Simulation summary

aqueous [Co(N2H4)(H2O)5]²⁺, octahedral, quartet, ligand bound by 1 amine N; ligand, in any protonation state: hydrazine; ωB97M-V/SMD//B3LYP-D4 with no outer waters; Co-N(amine) bond order (Wiberg) 0.21; lowest Co–OH2 Wiberg bond index 0.15; maximum Co–OH₂ Wiberg bond index 0.16